Calculated properties

| formula | symmetry | case | method | remark | result |
|---|---|---|---|---|---|
| CsICl₆ | R3̄m | Se_Cl, 1 in 24 | DFT-LDA | doubtful | net μ_spin per cell 0.000 μB; largest single-site spin moment (m_max) 0.000 μB |
| BaCaZnTe₃ | Cmcm | V_Zn×, 36-atom cell | r2SCAN+rVV10 | doubtful: the moment doesn't fit the electron count, so bands are partly filled on this k-mesh | net μ_spin per cell 1.316 μB; largest single-site spin moment (m_max) 0.372 μB |
| Ge3N4 | I41/amd | Zn substituting for Ge (4-fold site), 1 in 12 | mBJ | - | net μ_spin per cell 2 μB; largest single-site spin moment (m_max) 0.317 μB |
| Rb₂FeSe₂O₆ | R3̄m | Ag_Fe, 1 in 4 | BEEF-vdW | - | net μ_spin per cell 13 μB; largest single-site spin moment (m_max) 3.780 μB |
| CaF2 | Pnma | Sc substituting for Ca, 1 in 8 | r²SCAN | - | net μ_spin per cell 1 μB; largest single-site spin moment (m_max) 0.631 μB |
| FrRb₃Se₂ | P4̄m2 | V_Rb× (site 3 of 3), 24-atom cell | MS-B86bl | - | net μ_spin per cell 1 μB; largest single-site spin moment (m_max) 0.112 μB |
| Mg₂VO₄ | Fd3̄m | Nb_V, 1 in 4 | HISS | - | net μ_spin per cell 4 μB; largest single-site spin moment (m_max) 1.560 μB |
| Fr₂LiAlF₆ | P3̄m1 | Fᵢ×, 30-atom cell | r²SCAN | - | net μ_spin per cell 1 μB; largest single-site spin moment (m_max) 0.627 μB |
| Rb₂AgCoCl₆ | Fm3̄m | Sn_Co, 1 in 4 | BEEF-vdW | doubtful: the moment doesn't fit the electron count, so bands are partly filled on this k-mesh | net μ_spin per cell 7.25 μB; largest single-site spin moment (m_max) 2.339 μB |
| Cs₃FeBr₅ | I4/mcm | Bi_Fe, 1 in 4 | SOGGA | doubtful: the moment doesn't fit the electron count, so bands are partly filled on this k-mesh | net μ_spin per cell 11.95 μB; largest single-site spin moment (m_max) 3.396 μB |
| spinel zinc gallate | Fd3̄m | Co_Zn, 1 in 4 | r2SCAN+rVV10 | - | net μ_spin per cell 3 μB; largest single-site spin moment (m_max) 2.537 μB |
| beta-Na₂ThF₆ | - | O_F (3-fold site), 1 in 18 | GGA-PBEsol | - | net μ_spin per cell 1 μB; largest single-site spin moment (m_max) 0.865 μB |
| ferroelectric lithium niobate | R3c | Sb_Li, 1 in 8 | BEEF-vdW | doubtful: the moment doesn't fit the electron count, so bands are partly filled on this k-mesh | net μ_spin per cell 0.740 μB; largest single-site spin moment (m_max) 0.172 μB |
| Al₅As₄Sb | Cm | V_Al× (site 5 of 5), 50-atom cell | GGA-PBEsol | doubtful | net μ_spin per cell 0.198 μB; largest single-site spin moment (m_max) 0.026 μB |
| Hf4ZrSe10 | C2/m | neutral Hf vacancy (site 2 of 2), 45-atom cell | rVV10 | doubtful: the cell, or its vacuum, may be too small for this result | net μ_spin per cell 0.385 μB; largest single-site spin moment (m_max) 0.041 μB |
| alpha-quartz silica | - | Li_Si, 16.7% Li | r²SCAN | - | net μ_spin per cell 3 μB; largest single-site spin moment (m_max) 0.653 μB |
| TiAl₂ | Cmmm | Mn_Al (site 1 of 3), 1 in 24 | HSE03 | doubtful | net μ_spin per cell 3.321 μB |
| LiBaP | P6̄m2 | Sc_Ba, 1 in 8 | optB88-vdW | doubtful: the moment doesn't fit the electron count, so bands are partly filled on this k-mesh | net μ_spin per cell 0.889 μB; largest single-site spin moment (m_max) 0.332 μB |
| Ga₅Al₂P₇ | Cm | Ga_P× (site 4 of 7), 42-atom cell | r2SCAN+D4 | doubtful: the moment doesn't fit the electron count, so bands are partly filled on this k-mesh | net μ_spin per cell 1.186 μB; largest single-site spin moment (m_max) 0.166 μB |
| fergusonite lanthanum niobate | C2/c | Ga_Nb, 1 in 4 | DFT-LDA | - | net μ_spin per cell 2 μB; largest single-site spin moment (m_max) 0.473 μB |
| Cd₄Zn₂S₅Se | P3m1 | Sb_Cd (site 1 of 4), 1 in 12 | DFT-LDA | doubtful: the moment doesn't fit the electron count, so bands are partly filled on this k-mesh | net μ_spin per cell 0.773 μB; largest single-site spin moment (m_max) 0.160 μB |
| MgCdZn4S6 | P3m1 | neutral H interstitial, 36-atom cell | B3LYP | doubtful | net μ_spin per cell 0.500 μB; largest single-site spin moment (m_max) 0.124 μB |
| eulytite (bismuth orthosilicate) | - | Cu_Si, 1 in 6 | r2SCAN+rVV10 | - | net μ_spin per cell 1 μB; largest single-site spin moment (m_max) 0.127 μB |
| cubic BaSnO3 | Pm-3m | Cr substituting for Sn, 1 in 8 | rMGGAC | - | net μ_spin per cell 2 μB; largest single-site spin moment (m_max) 2.194 μB |
| SrCaU₂O₈ | P2/m | V_O× (site 3 of 4), 24-atom cell | optPBE-vdW | - | net μ_spin per cell 2 μB; largest single-site spin moment (m_max) 0.837 μB |
| CuCrGeS4 | C2/m | neutral Ge-on-S antisite (next to 1 Cr, 1 Cu and 2 Ge), 28-atom cell | r²SCAN | doubtful: the moment doesn't fit the electron count, so bands are partly filled on this k-mesh | net μ_spin per cell 1.232 μB; largest single-site spin moment (m_max) 2.891 μB |
| wolframite-type magnesium molybdate | - | Si_Mg, 1 in 4 | optPBE-vdW | - | net μ_spin per cell 0.001 μB; largest single-site spin moment (m_max) 0.000 μB |
| Cu₂Ti₃O₈ | C2/m | Nb_Ti (site 1 of 2), 1 in 6 | GGA-PBEsol | not the ground state | net μ_spin per cell 3 μB; largest single-site spin moment (m_max) 0.499 μB |
| Mn₂CoAl | F4̄3m | Mg_Al, 1 in 8 | GGA-PBEsol | doubtful | net μ_spin per cell 15.09 μB; largest single-site spin moment (m_max) 2.478 μB |
| YScN₂ | R3m | Nᵢ×, 48-atom cell | r2SCANh | - | net μ_spin per cell 1 μB; largest single-site spin moment (m_max) 0.238 μB |
| BaMgBiF | P4/nmm | Fe_Mg, 1 in 8 | r²SCAN | - | net μ_spin per cell 4 μB; largest single-site spin moment (m_max) 3.414 μB |
| wolframite-type GaTaO4 | P2/c | Re substituting for Ta, 1 in 4 | vdW-DF2 | - | net μ_spin per cell 2 μB; largest single-site spin moment (m_max) 1.318 μB |